ordered Mg₀.₄Hg₀.₆S₀.₂Se₀.₈ (R3m, no. 160) | r2SCAN meta-GGA | formation enthalpy -0.71 eV atom⁻¹
Ti₄P₅ (I4/m, no. 87) | r2SCAN meta-GGA | average DOS within approximately ±0.2 eV of the Fermi level 0.346 states/eV per atom